Relaxed structures from a DFT study of interstitial Au in Al4Sb3As (P-43m)

They can include metastable forms and reference structures, such as a clean host or a free molecule. Learned potentials proposed many of the starting structures, and made any amorphous part.

A periodic cell (Al24As6AuSb18, charge +3), relaxed in r2SCAN+rVV10:
49
Lattice="-6.0351 -6.0351 6.0351 -6.0351 6.0351 6.0351 -6.0351 0 -12.0703" pbc="T T T"
Sb -9.065 -0.034 -9.027
Al -10.631 4.579 -7.472
Al -7.551 1.422 -7.441
As -6.04 0.008 -6.065
Sb -9.115 -3.051 -5.979
Sb -9.071 3.03 -6.006
Al -10.771 -4.648 -4.591
Al -7.398 -1.415 -4.581
Al -4.616 1.433 -4.628
Al -10.677 1.454 -4.614
Sb -2.999 0.022 -3.063
Sb -12.178 -3.031 -2.999
Au -9.048 -3.028 -3.015
Sb -15.103 0.023 -2.97
Sb -9.056 0.026 -3.014
Sb -12.08 3.018 -3.005
Al -10.703 -1.416 -1.442
Al -4.545 -1.387 -1.44
Al -13.486 1.438 -1.406
Al -7.425 1.449 -1.418
Al -10.643 4.581 -1.423
Sb -8.99 -3.049 -0.054
As -12.066 0.01 0.035
As -5.981 0.028 -0.004
Sb -9.035 3.024 -0.025
Al -13.491 -1.457 1.431
Al -7.396 -1.387 1.425
Al -10.552 1.422 1.412
Al -7.469 4.574 1.436
Al -4.58 1.462 1.474
Sb -12.056 -3.026 3.009
Sb -6.034 -3.038 3.018
Sb -15.089 0.002 3.016
Sb -9.038 -0.034 2.998
Sb -11.957 3.008 3.003
Sb -6.033 3.024 3.02
Al -7.493 -4.586 4.584
Al -10.594 -1.467 4.594
Al -4.67 -1.388 4.618
Al -13.368 1.388 4.594
Al -7.486 1.463 4.566
As -6.087 0.028 6.045
Sb -9.069 3.002 6.017
As -6.092 5.989 6.009
Sb -9.034 -3.032 6.056
As -12.013 -0.047 6.062
Al -7.518 -1.389 7.483
Al -10.609 1.449 7.489
Al -7.506 4.569 7.479

A periodic cell (Al24As6AuSb18, charge +3, atomic moments summing to 1 μB), relaxed in r2SCAN+rVV10:
49
Lattice="-6.0351 -6.0351 6.0351 -6.0351 6.0351 6.0351 -6.0351 0 -12.0703" pbc="T T T"
Sb -9.049 -0.011 -9.039
Al -7.51 1.423 -7.437
Sb -9.081 -3.036 -6.048
As -6.023 0.009 -6.046
Sb -9.074 3.018 -6.017
Al -10.715 -4.634 -4.632
Al -7.441 -1.416 -4.618
Al -10.681 1.447 -4.617
Al -4.609 1.427 -4.581
Sb -12.121 -3.03 -3.01
Au -9.055 -3.021 -3.011
Sb -15.089 -0.009 -2.995
Sb -9.053 0.03 -3.016
Sb -3.017 -0.01 -3.041
Sb -12.078 3.02 -3.011
Al -13.498 1.427 -1.452
Al -10.664 -1.414 -1.41
Al -4.572 -1.399 -1.414
Al -7.422 1.448 -1.413
Al -10.649 4.582 -1.423
Sb -9.025 -3.037 0.015
As -12.082 0.01 0.015
As -6.003 0.016 0.015
Sb -9.032 3.018 -0.014
Al -13.489 -1.454 1.429
Al -10.589 1.423 1.409
Al -7.458 4.596 1.439
Al -1.466 -1.459 1.452
Al -7.427 -1.405 1.451
Al -4.576 1.456 1.466
Sb -12.058 -3.014 3.017
Sb -6.033 -3.039 3.019
Sb -15.087 -0.003 3.018
Sb -9.05 -0.012 3.008
Sb -12.015 3.009 3.009
Sb -6.035 3.01 3.018
Al -7.497 -4.588 4.581
Al -10.594 -1.46 4.589
Al -4.641 -1.403 4.588
Al -13.42 1.403 4.635
Al -7.49 1.458 4.576
Al -4.605 4.595 4.597
Sb -9.038 -3.032 6.049
As -6.066 0.016 6.025
Sb -9.064 3.007 6.026
As -6.087 6 6.011
As -12.012 -0.032 6.06
Al -7.493 -1.402 7.457
Al -10.604 1.45 7.493

A periodic cell (Al24As6AuSb18, charge +1), relaxed in r2SCAN+rVV10:
49
Lattice="-6.0351 -6.0351 6.0351 -6.0351 6.0351 6.0351 -6.0351 0 -12.0703" pbc="T T T"
Al -7.521 1.438 -7.489
Sb -9.094 -2.995 -6.179
As -6.062 0.042 -6.009
Sb -9.067 3.004 -6.036
Al -10.685 -4.637 -4.599
Al -7.465 -1.419 -4.593
Al -10.621 1.45 -4.573
Al -4.578 1.446 -4.552
Al -13.531 4.568 -4.565
Au -8.457 -3.654 -3.602
Sb -12.095 -3.046 -3.023
Sb -9.063 -0.012 -3.009
Sb -3.021 -0.016 -3
Sb -12.076 3.006 -3.006
Sb -6.035 3.005 -3.002
Al -10.622 -1.491 -1.452
Al -13.504 1.397 -1.467
Al -7.499 1.449 -1.448
Al -4.58 -1.351 -1.326
Al -10.727 4.546 -1.334
Sb -9.048 -3.038 0.02
As -12.071 -0.021 0.003
Sb -9.056 3.008 0.014
As -6.084 0.039 0.053
Al -13.49 -1.498 1.42
Al -10.594 1.397 1.434
Al -7.49 -1.464 1.47
Al -4.596 1.462 1.471
Al -7.491 4.569 1.469
Sb -6.042 -3.031 3.037
Sb -9.056 -0.027 3.04
Sb -3.042 -0.019 3.023
Sb -6.045 3.014 3.037
Sb -15.129 -0.19 3.058
Sb -11.91 3.043 3.056
Al -7.491 -4.596 4.599
Al -10.627 -1.466 4.603
Al -4.704 -1.356 4.59
Al -13.489 1.403 4.647
Al -7.511 1.462 4.592
Al -4.599 4.575 4.599
Sb -9.062 -3.035 6.039
As -6.063 6.001 6.033
As -12.055 -0.03 6.069
As -6.093 0.041 6.083
Sb -9.069 3.017 6.056
Al -7.508 -1.468 7.488
Al -10.622 1.446 7.504
Sb -9.067 -0.027 9.059

A periodic cell (Al24As6AuSb18, charge -1), relaxed in r2SCAN+rVV10 with forces of up to 0.11 eV/Å left:
49
Lattice="-6.0351 -6.0351 6.0351 -6.0351 6.0351 6.0351 -6.0351 0 -12.0703" pbc="T T T"
Al -7.458 1.391 -7.516
Sb -9.052 -2.88 -6.039
As -6.003 0.008 -6.041
Sb -9.048 2.882 -6.038
Al -10.6 -4.593 -4.601
Al -7.473 -1.368 -4.584
Al -10.637 1.39 -4.565
Al -4.577 1.452 -4.593
Sb -12.068 -3.009 -3.019
Sb -6.046 -3.01 -3.042
Sb -9.046 0 -2.971
Sb -3.023 -0.018 -3.044
Sb -12.065 3.028 -3.029
Sb -6.046 3.006 -3.03
Al -4.599 -1.447 -1.465
Al -13.531 1.451 -1.451
Al -10.605 -1.465 -1.433
Al -16.607 -1.423 -1.437
Al -7.468 1.454 -1.428
Al -10.624 4.56 -1.409
Sb -9.033 -3.01 0.023
Au -15.071 0.012 -0.001
As -11.982 0.005 0.009
As -6.037 -0.011 0.001
As -0.087 0.007 -0.02
Sb -9.025 3.013 0.024
Al -13.554 -1.438 1.439
Al -4.602 1.452 1.428
Al -7.472 -1.447 1.467
Al -10.583 1.45 1.467
Al -7.453 4.571 1.453
Sb -6.023 -3.013 3.035
Sb -9.049 -0.013 3.041
Sb -3.016 0 2.962
Sb -6.014 3.011 3.033
Sb -15.097 0.005 3.139
Al -7.523 -4.585 4.561
Al -10.645 -1.462 4.584
Al -4.593 -1.368 4.575
Al -13.493 1.472 4.62
Al -7.49 1.457 4.588
Sb -9.078 -3.024 6.011
As -12.071 -0.003 6.033
As -6.063 0.01 6.031
Sb -9.07 3.026 6.008
Al -7.472 -1.474 7.436
Al -10.644 1.47 7.444
Al -7.493 4.573 7.457
Sb -9.035 0.009 8.922

A periodic cell (Al24As6AuSb18, atomic moments summing to 0.4 μB), relaxed in r2SCAN+rVV10:
49
Lattice="-6.0351 -6.0351 6.0351 -6.0351 6.0351 6.0351 -6.0351 0 -12.0703" pbc="T T T"
Al -7.492 1.41 -7.474
Sb -9.054 -3.034 -6.084
As -6.027 -0.005 -6.04
Sb -9.048 3.001 -6.05
Al -10.641 -4.632 -4.607
Al -7.472 -1.46 -4.586
Al -4.596 1.417 -4.575
Al -10.639 1.462 -4.602
Au -9.035 -3.095 -3.046
Sb -12.127 -3.043 -3.034
Sb -3.015 -0.025 -3.013
Sb -9.045 0.052 -3.021
Sb -12.084 3.003 -3.012
Sb -6.022 3.005 -3.015
Al -10.604 -1.485 -1.469
Al -4.571 -1.452 -1.417
Al -13.499 1.409 -1.447
Al -7.464 1.462 -1.423
Al -10.637 4.552 -1.425
As -12.058 -0.018 -0.006
As -6.029 -0.007 0.007
Sb -9.056 3.002 0.022
Sb -9.041 -3.036 0.059
Al -13.485 -1.483 1.416
Al -10.615 1.406 1.438
Al -7.456 -1.442 1.467
Al -4.585 1.429 1.455
Al -7.479 4.558 1.466
Sb -6.039 -3.05 3.025
Sb -15.082 -0.09 3.013
Sb -9.052 -0.024 3.029
Sb -3.023 -0.03 3.017
Sb -12.017 2.995 3.028
Sb -6.038 2.983 3.023
Al -7.481 -4.624 4.594
Al -10.609 -1.477 4.603
Al -4.617 -1.448 4.584
Al -13.502 1.408 4.61
Al -7.489 1.431 4.594
Al -4.592 4.556 4.577
Sb -9.048 -3.051 6.037
As -6.043 -0.005 6.04
Sb -9.063 2.982 6.05
As -6.048 5.98 6.02
As -12.059 -0.052 6.056
Al -7.504 -1.444 7.462
Al -10.632 1.413 7.49
Al -7.497 4.557 7.479
Sb -9.058 -0.02 9.06

A periodic cell (Al24As6AuSb18, charge +2, atomic moments summing to 0.5 μB), relaxed in r2SCAN+rVV10:
49
Lattice="-6.0351 -6.0351 6.0351 -6.0351 6.0351 6.0351 -6.0351 0 -12.0703" pbc="T T T"
Sb -9.061 -0.027 -9.041
Al -7.532 1.423 -7.455
As -6.036 0.008 -6.056
Sb -9.084 -3.035 -6.021
Sb -9.068 3.023 -6.021
Al -10.721 -4.625 -4.593
Al -7.418 -1.43 -4.588
Al -4.612 1.428 -4.6
Al -10.665 1.452 -4.612
Sb -12.162 -3.02 -3.007
Au -9.044 -3.028 -3.016
Sb -15.1 0.011 -2.992
Sb -9.053 0.028 -3.016
Sb -3.003 0.013 -3.042
Sb -12.077 3.018 -3.008
Al -10.682 -1.428 -1.44
Al -4.549 -1.405 -1.427
Al -13.493 1.429 -1.433
Al -7.437 1.449 -1.418
Al -10.639 4.575 -1.422
Sb -9.021 -3.035 -0.012
As -12.069 0.008 0.024
As -5.996 0.019 0.004
Sb -9.037 3.02 -0.01
Al -13.496 -1.462 1.427
Al -7.422 -1.406 1.435
Al -10.57 1.421 1.423
Al -7.474 4.578 1.446
Al -4.578 1.462 1.47
Sb -12.063 -3.02 3.013
Sb -6.035 -3.029 3.018
Sb -15.087 -0.017 3.017
Sb -9.042 -0.027 3.009
Sb -11.973 3.014 3.013
Sb -6.034 3.023 3.02
Al -7.49 -4.581 4.586
Al -10.607 -1.462 4.592
Al -4.644 -1.405 4.605
Al -13.416 1.409 4.599
Al -7.488 1.46 4.57
Al -4.594 4.581 4.592
Sb -9.047 -3.024 6.045
As -6.071 0.02 6.037
Sb -9.056 3.008 6.03
As -6.072 6.008 6.017
As -12.033 -0.03 6.056
Al -7.514 -1.407 7.469
Al -10.613 1.453 7.488
Al -7.494 4.574 7.481

A periodic cell (Al24As6AuSb18, charge +4, atomic moments summing to 0.5 μB), relaxed in r2SCAN+rVV10:
49
Lattice="-6.0351 -6.0351 6.0351 -6.0351 6.0351 6.0351 -6.0351 0 -12.0703" pbc="T T T"
Sb -9.055 -0.025 -9.028
Al -7.536 1.422 -7.427
As -6.029 0.013 -6.059
Sb -9.111 -3.05 -5.998
Sb -9.081 3.022 -5.999
Al -10.775 -4.649 -4.625
Al -7.401 -1.411 -4.606
Al -10.693 1.442 -4.615
Al -4.617 1.434 -4.615
Sb -3.012 0.006 -3.063
Sb -12.159 -3.038 -3.004
Au -9.051 -3.023 -3.014
Sb -15.093 0.01 -2.972
Sb -9.056 0.008 -3.014
Sb -12.078 3.02 -3.002
Al -10.702 -1.412 -1.418
Al -4.557 -1.379 -1.425
Al -13.488 1.438 -1.419
Al -7.409 1.439 -1.414
Al -10.649 4.594 -1.422
Sb -8.995 -3.052 -0.035
As -12.076 0.014 0.028
As -5.986 0.022 0.009
Sb -9.025 3.019 -0.033
Al -13.486 -1.443 1.43
Al -7.401 -1.387 1.438
Al -10.563 1.421 1.4
Al -7.456 4.591 1.432
Al -4.578 1.457 1.47
Sb -12.059 -3.021 3.007
Sb -6.033 -3.045 3.019
Sb -15.089 0.028 3.016
Sb -9.046 -0.026 3
Sb -11.976 3.003 3.004
Sb -6.033 3.011 3.018
Al -7.499 -4.59 4.58
Al -10.592 -1.467 4.59
Al -4.667 -1.384 4.605
Al -13.361 1.389 4.625
Al -7.488 1.459 4.571
Al -4.606 4.594 4.602
As -6.083 0.024 6.032
Sb -9.072 3.001 6.016
As -6.108 5.984 6.001
Sb -9.032 -3.036 6.058
As -11.993 -0.05 6.068
Al -7.507 -1.381 7.469
Al -10.603 1.447 7.494
Al -7.505 4.57 7.483

A periodic cell (Al24As6AuSb18, charge +1), relaxed in r2SCAN+rVV10:
49
Lattice="-6.0351 -6.0351 6.0351 -6.0351 6.0351 6.0351 -6.0351 0 -12.0703" pbc="T T T"
As -6.034 -0.006 -12.053
Sb -9.009 -0.033 -8.992
Al -10.632 -1.438 -7.451
Al -7.481 1.486 -7.46
Sb -9.078 -3.028 -6.033
As -12.07 -0.001 -6.005
As -6.063 -0.002 -6.046
Sb -9.072 3.024 -6.018
Al -10.648 -4.575 -4.587
Al -7.518 -1.44 -4.621
Al -10.616 1.436 -4.565
Al -13.496 4.588 -4.567
Al -4.67 1.325 -4.49
Sb -12.098 -3.009 -3.033
Sb -9.042 -0.019 -2.994
Sb -2.924 0.032 -3.024
Sb -12.057 3.014 -3.007
Al -10.674 -1.436 -1.466
Al -4.461 -1.411 -1.485
Al -13.536 1.472 -1.457
Al -7.494 1.478 -1.453
Al -16.657 -1.434 -1.436
Al -10.636 4.596 -1.438
Au -6.761 -2.313 -0.706
As -12.112 0 -0.023
As -6.009 0.103 0.026
Sb -9.071 3.027 0.007
Sb -9.256 -3.032 0.101
Al -13.537 -1.437 1.438
Al -10.555 1.324 1.38
Al -7.461 4.557 1.441
Al -7.554 -1.417 1.586
Al -4.504 1.449 1.55
Sb -11.968 3.019 2.843
Sb -12.085 -2.995 3.009
Sb -6.026 -3.005 3.043
Sb -15.112 0.009 3.01
Sb -6.026 3.016 3.034
Sb -9.074 0.039 3.126
Al -7.445 -4.56 4.635
Al -10.647 -1.474 4.623
Al -13.542 1.41 4.582
Al -7.443 1.478 4.643
As -12.082 -0.006 6.039
Sb -9.062 -3.027 6.052
Sb -9.04 3.029 6.063
Al -7.507 -1.431 7.487
Al -10.646 1.461 7.478
Sb -9.071 0.017 9.052

A periodic cell (Al24As6AuSb18, atomic moments summing to 0.4 μB), relaxed in r2SCAN+rVV10 with forces of up to 0.13 eV/Å left:
49
Lattice="-6.0351 -6.0351 6.0351 -6.0351 6.0351 6.0351 -6.0351 0 -12.0703" pbc="T T T"
Al -7.481 1.458 -7.517
Sb -9.031 -2.997 -6.088
As -6.012 0.017 -6.087
Sb -9.047 3.02 -6.073
Al -10.649 1.465 -4.654
Al -10.56 -4.54 -4.559
Al -7.424 -1.451 -4.628
Al -4.607 1.409 -4.585
Sb -9.021 0.108 -3.063
Sb -12.083 -2.988 -3.034
Sb -2.989 0.006 -3.021
Sb -12.058 3.017 -3.04
Au -8.805 -2.749 -2.758
Al -13.51 1.456 -1.48
Al -10.608 4.57 -1.461
Al -10.645 -1.409 -1.436
Al -4.543 -1.42 -1.425
Al -7.445 1.489 -1.436
As -18.059 0.017 0.006
As -12.095 0.03 0.001
As -6.017 0.014 -0.011
Sb -9.04 3.025 0.006
Sb -9.057 -3.018 0.089
Al -13.505 -1.472 1.42
Al -10.589 1.409 1.409
Al -4.572 1.452 1.439
Al -7.43 -1.429 1.454
Al -7.461 4.579 1.456
Sb -12.04 -3.006 3.002
Sb -6.012 -3.032 3.005
Sb -15.055 -0.039 3.015
Sb -9.03 -0.008 3.008
Sb -2.995 -0.006 2.983
Sb -11.955 3.008 3.014
Sb -6.019 3.012 3.016
Al -7.446 -4.601 4.591
Al -10.592 -1.452 4.586
Al -4.578 -1.432 4.551
Al -13.484 1.426 4.609
Al -7.478 1.458 4.573
Sb -9.036 -3.034 6.014
As -12.037 -0.033 6.048
As -6.039 -0.006 5.996
Sb -9.037 3.014 6.042
Al -7.484 -1.44 7.442
Al -7.448 4.595 7.45
Al -10.605 1.43 7.474
Sb -9.037 -0.01 9.035
Al -10.62 -1.433 10.608

A periodic cell (Al24As6AuSb18, atomic moments summing to 0.4 μB), relaxed in r2SCAN+rVV10:
49
Lattice="-6.0351 -6.0351 6.0351 -6.0351 6.0351 6.0351 -6.0351 0 -12.0703" pbc="T T T"
Al -7.466 1.41 -7.505
Sb -9.05 -2.931 -6.039
As -6.016 0.004 -6.043
Sb -9.05 2.933 -6.035
Al -10.649 -4.572 -4.583
Al -7.46 -1.406 -4.581
Al -10.636 1.409 -4.572
Al -4.577 1.445 -4.598
Sb -12.077 -2.998 -3.001
Sb -9.04 0.002 -3.001
Sb -3.024 -0.011 -3.034
Sb -12.058 3.04 -3.043
Sb -6.019 2.998 -3.011
Al -4.592 -1.445 -1.454
Al -13.486 1.468 -1.463
Al -10.586 -1.459 -1.442
Al -7.471 1.446 -1.434
Al -10.626 4.568 -1.424
Sb -9.035 -3.022 0.011
Au -15.074 0.01 0.001
As -11.985 0.006 0.001
As -6.035 -0.008 -0.001
As -0.082 0.008 -0.009
Sb -9.03 3.019 0.005
Al -1.477 -1.457 1.434
Al -4.597 1.447 1.431
Al -7.47 4.588 1.444
Al -13.493 -1.462 1.454
Al -7.475 -1.446 1.45
Al -10.583 1.459 1.463
Sb -6.04 -3.012 3.026
Sb -9.043 -0.01 3.029
Sb -3.026 0.002 2.991
Sb -12.064 3.024 3.002
Sb -6.042 3.003 3.011
Sb -15.088 0.001 3.083
Al -7.52 -4.575 4.567
Al -10.629 -1.445 4.589
Al -4.605 -1.405 4.573
Al -7.488 1.449 4.593
Al -13.488 1.47 4.6
Al -4.599 4.582 4.582
Sb -9.072 -3.016 6.027
As -12.07 0 6.033
As -6.051 0.004 6.034
Sb -9.068 3.015 6.019
Al -7.473 -1.466 7.453
Al -10.649 1.471 7.463
Sb -9.046 0.005 8.977

A periodic cell (Al24As6AuSb18, charge -1), relaxed in r2SCAN+rVV10:
49
Lattice="-6.0351 -6.0351 6.0351 -6.0351 6.0351 6.0351 -6.0351 0 -12.0703" pbc="T T T"
Al -7.455 1.395 -7.499
Sb -9.055 -2.86 -6.037
As -6.002 0.007 -6.022
Sb -9.024 2.875 -6.006
Al -10.638 -4.569 -4.578
Al -7.469 -1.377 -4.563
Al -10.629 1.391 -4.56
Al -4.564 1.453 -4.584
Sb -12.075 -2.986 -2.994
Sb -6.031 -3.006 -3.021
Sb -9.038 0.012 -2.962
Sb -3.01 -0.008 -3.037
Sb -12.035 3.049 -3.025
Al -4.583 -1.429 -1.451
Al -13.523 1.477 -1.484
Al -10.587 -1.459 -1.423
Al -7.455 1.458 -1.417
Al -10.609 4.561 -1.378
Al -16.486 -1.304 -1.312
Sb -9.022 -3.009 0.032
As -11.969 0.009 0.015
As -6.021 0.008 0.025
As -0.096 0.035 0.006
Sb -8.996 3.019 0.048
Au -14.935 0.15 0.155
Al -1.458 -1.451 1.436
Al -13.531 -1.481 1.478
Al -7.465 -1.437 1.475
Al -10.575 1.457 1.475
Al -4.597 1.486 1.467
Al -7.42 4.572 1.489
Sb -12.036 -3.025 3.04
Sb -6.019 -3.013 3.032
Sb -9.023 0.016 3.048
Sb -3.009 0.009 2.978
Sb -5.932 3.09 3.101
Sb -15.104 0.003 3.157
Al -7.519 -4.575 4.569
Al -10.608 -1.433 4.598
Al -4.599 -1.365 4.568
Al -13.493 1.469 4.62
Al -7.45 1.497 4.576
Sb -9.064 -3.016 6.026
As -12.064 0.004 6.038
As -6.057 0.017 6.032
Sb -9.056 3.034 6.011
Al -7.471 -1.458 7.445
Al -10.632 1.477 7.44
Sb -9.024 0.036 8.919

A periodic cell (Al24As6AuSb18, charge +2, atomic moments summing to 0.5 μB), relaxed in r2SCAN+rVV10 with forces of up to 0.11 eV/Å left:
49
Lattice="-6.0351 -6.0351 6.0351 -6.0351 6.0351 6.0351 -6.0351 0 -12.0703" pbc="T T T"
Al -7.407 1.389 -7.467
Sb -9.05 -3.033 -6.049
As -6.006 -0.065 -6.043
Sb -8.976 2.963 -5.89
Al -10.604 -4.595 -4.607
Al -7.483 -1.47 -4.607
Al -10.666 1.387 -4.569
Al -4.596 1.44 -4.626
Sb -3.037 0.002 -3.053
Sb -6.054 2.984 -3.059
Sb -12.07 -3.047 -3.039
Sb -9.06 -0.04 -3.041
Sb -12.071 3.009 -3.03
Al -10.615 -1.473 -1.47
Al -4.582 -1.478 -1.501
Al -16.642 -1.41 -1.457
Al -7.494 1.423 -1.486
Al -13.528 1.455 -1.471
Al -10.597 4.564 -1.473
As -6.069 -0.067 -0.065
As -12.031 0.026 -0.065
Sb -9.059 -3.043 -0.027
Sb -9.028 2.99 -0.023
Al -4.654 1.393 1.341
Al -7.506 4.717 1.322
Al -7.497 -1.472 1.421
Al -13.426 -1.337 1.438
Al -10.61 1.442 1.423
Sb -6.258 2.993 2.916
Sb -6.048 -3.036 2.988
Sb -3.005 -0.158 2.966
Sb -15.087 -0.009 2.995
Sb -9.068 -0.04 2.988
Sb -12.062 2.993 2.98
Au -3.719 2.388 3.62
Al -7.488 -4.604 4.541
Al -10.646 -1.469 4.545
Al -13.519 1.461 4.545
Al -4.621 -1.495 4.599
Al -7.542 1.381 4.596
Sb -9.071 -3.054 5.995
As -12.038 0.034 5.964
As -6.047 -0.027 6.012
Sb -9.059 3.008 6.013
Al -7.405 4.548 7.379
Al -7.497 -1.474 7.457
Al -10.624 1.454 7.463
Sb -9.045 0.004 9.021
As -12.052 0.004 12.027

A periodic cell (Al24As6AuSb18, charge +1), relaxed in r2SCAN+rVV10 with forces of up to 0.14 eV/Å left:
49
Lattice="-6.0351 -6.0351 6.0351 -6.0351 6.0351 6.0351 -6.0351 0 -12.0703" pbc="T T T"
Al -7.465 -1.408 -10.6
Sb -9.032 0.037 -9.034
Al -7.496 1.369 -7.351
Sb -8.968 -3 -6.179
As -12.039 0.024 -6.007
As -5.942 0.022 -5.995
Sb -9.037 3.065 -6.027
Al -10.645 -4.582 -4.595
Al -7.401 -1.404 -4.593
Al -10.625 1.513 -4.594
Al -4.547 1.505 -4.536
Au -9.704 -2.344 -3.637
Sb -5.999 -2.973 -2.989
Sb -2.993 0.029 -2.994
Sb -8.977 0.185 -2.976
Sb -12.056 3.059 -2.994
Sb -12.251 -3.01 -2.942
Al -13.406 1.373 -1.467
Al -16.642 -1.409 -1.445
Al -10.629 -1.404 -1.374
Al -4.537 -1.421 -1.416
Al -10.571 4.599 -1.438
Al -7.344 1.487 -1.308
Sb -9.027 -2.972 0.032
Sb -9.01 3.05 0.025
As -12.03 0.028 0.079
As -5.952 0.001 0.079
Al -13.512 -1.429 1.483
Al -7.467 -1.402 1.483
Al -10.572 1.503 1.492
Al -4.548 1.516 1.487
Al -7.455 4.638 1.465
Sb -6.037 -2.989 3.032
Sb -15.079 0.044 3.024
Sb -6.026 3.06 3.038
Sb -12.06 -2.984 3.053
Sb -9.028 0.037 3.054
Al -7.476 -4.546 4.603
Al -10.622 -1.392 4.609
Al -4.6 -1.399 4.571
Al -13.504 1.497 4.601
Al -7.448 1.48 4.617
As -6.034 -6.003 6.034
Sb -9.05 -2.973 6.029
As -12.06 0.054 6.05
Sb -9.014 3.046 6.063
Al -7.509 -1.388 7.466
Al -10.617 1.506 7.489
Sb -9.055 0.048 9.056

A periodic cell (Al48As12AuSb36, charge +1), relaxed in r2SCAN+rVV10:
97
Lattice="6.0351 12.0703 6.0351 6.0351 6.0351 -12.0703 -6.0351 12.0703 -6.0351" pbc="T T T"
Al 1.443 19.549 -16.656
Al 1.432 16.669 -13.562
Sb 3.076 15.04 -12.239
As 0.024 18.076 -12.051
Sb 3.026 21.123 -12.078
Al 4.647 16.679 -10.658
Al 4.597 10.588 -10.611
Al 1.423 13.457 -10.644
Al -1.49 16.671 -10.644
Al 1.437 19.582 -10.643
Al 4.596 22.673 -10.611
Au 2.357 15.715 -9.693
Sb 3.022 12.044 -9.052
Sb 6.056 15.086 -9.058
Sb 0.001 21.119 -9.05
Sb 3.016 24.115 -9.058
Sb 6.04 27.132 -9.061
Sb 3.05 6.009 -9.027
Sb 6.046 9.034 -9.03
Sb -0.179 15.03 -9.002
Sb 3.079 18.259 -9.013
Sb 6.055 21.099 -9.043
Al 4.609 7.464 -7.466
Al 1.465 10.588 -7.479
Al 7.489 10.626 -7.485
Al 4.586 13.523 -7.49
Al 7.521 16.637 -7.476
Al 1.463 22.674 -7.482
Al 7.503 22.673 -7.475
Al 4.572 25.581 -7.502
Al -1.472 13.384 -7.367
Al 1.421 16.672 -7.431
Al 4.706 19.567 -7.364
As 6.014 24.12 -6.063
As 0.018 6.014 -6.029
Sb -3.003 9.031 -6.029
Sb 3.043 9.034 -6.028
As -6.025 12.049 -6.023
As 0.051 12.009 -5.981
As 6.034 12.065 -6.043
Sb -2.997 15.064 -6.017
Sb 3.019 15.084 -6.016
Sb 9.072 15.054 -6.029
As -0.016 18.128 -6.021
As 6.096 18.057 -5.983
Sb 3.029 21.105 -6.019
Sb 9.066 21.097 -6.028
Sb 3.011 27.135 -6.037
Al 1.451 7.481 -4.595
Al -1.442 10.584 -4.566
Al 4.595 10.624 -4.588
Al 1.463 13.511 -4.558
Al 7.485 13.501 -4.59
Al -1.434 16.647 -4.579
Al 4.599 16.642 -4.559
Al 10.627 16.64 -4.589
Al 1.463 19.54 -4.566
Al 7.522 19.537 -4.553
Al 4.603 22.674 -4.571
Sb 3.007 6.034 -3.015
Sb 0.016 9.03 -2.997
Sb -3.01 12.066 -3.033
Sb 3.037 12.057 -3.007
Sb 0.014 15.084 -3.007
Sb 6.042 15.056 -3.01
Sb -2.999 18.09 -3.012
Sb 3.033 18.09 -3
Sb 0.008 21.095 -3
Sb 6.048 21.096 -3.007
Sb 3.024 24.107 -3.004
Al -1.333 7.35 -1.471
Al 4.58 7.485 -1.458
Al -1.45 13.518 -1.461
Al 7.483 16.64 -1.453
Al 1.476 4.547 -1.45
Al 1.469 10.612 -1.446
Al 4.613 13.487 -1.433
Al 1.47 16.64 -1.434
Al -1.428 19.521 -1.432
Al 4.603 19.534 -1.434
Al 1.449 22.667 -1.432
As 0.06 5.971 0.044
Sb 3.035 9.049 0.008
As 6.061 12.039 0.017
As 0.028 12.091 -0.027
Sb 3.044 15.061 0.002
As 0.02 18.074 0.017
Al 4.608 16.635 1.445
Al 1.467 19.533 1.449
Al 1.481 7.477 1.455
Al 4.606 10.607 1.465
Al 1.476 13.505 1.454
Al 7.491 13.5 1.464
Sb 3.037 12.057 3.027
Sb 6.044 15.067 3.027
Sb 3.034 18.077 3.021
Al 4.605 13.499 4.597

A periodic cell (Al24As6AuSb18, atomic moments summing to 0.4 μB), relaxed in r2SCAN+rVV10 with forces of up to 0.11 eV/Å left:
49
Lattice="-6.0351 -6.0351 6.0351 -6.0351 6.0351 6.0351 -6.0351 0 -12.0703" pbc="T T T"
Al -7.533 1.484 -7.512
Sb -9.075 -2.999 -6.063
As -6.131 0.032 -6.052
Sb -9.085 3.042 -6.052
Al -10.658 -4.541 -4.619
Al -7.519 -1.443 -4.607
Al -10.641 1.464 -4.616
Al -4.629 1.492 -4.585
Sb -6.025 -2.982 -3.056
Sb -9.068 0.022 -3.055
Sb -12.085 -2.991 -3.019
Sb -15.085 0.01 -3.018
Sb -3.023 0.028 -2.968
Sb -12.086 3.019 -3.032
Al -10.644 -1.387 -1.472
Al -7.471 1.427 -1.48
Al -10.643 4.607 -1.472
Al -4.59 -1.449 -1.443
Al -13.531 1.464 -1.449
Au -9.094 -5.981 -0.021
Sb -9.048 -2.913 -0.022
As -12.091 0.023 -0.01
As -6.015 0.023 -0.022
Sb -9.051 2.958 -0.016
Al -13.519 -1.446 1.407
Al -7.46 -1.388 1.438
Al -1.44 -1.428 1.435
Al -10.637 1.43 1.445
Al -4.581 1.468 1.424
Al -7.464 4.599 1.433
Sb -15.09 0.032 2.929
Sb -12.09 -2.97 3.028
Sb -6.03 -2.995 2.988
Sb -9.041 0.022 3.015
Sb -3.031 0.011 2.988
Sb -6.03 3.019 3.008
Al -7.456 -4.545 4.587
Al -10.586 -1.437 4.577
Al -4.597 -1.425 4.566
Al -13.478 1.471 4.563
Al -7.475 1.463 4.587
As -6.041 -6.016 6.022
Sb -9.038 -3.001 6.031
As -11.984 0.018 6.025
As -6.04 0.009 6.022
Sb -9.032 3.04 6.026
Al -7.483 -1.425 7.475
Al -10.584 1.479 7.483
Al -10.639 -1.425 10.61
